{"compound": "CuAgAlFeS4", "space_group": "P2, #3", "system": "superlattice with 2/2 periodicity", "method": "PBEsol", "remark": "not the ground state", "average distance between Cu and its 4 nearest neighbours [angstrom]": 2.286, "average distance between Ag and its 4 nearest neighbours [angstrom]": 2.459}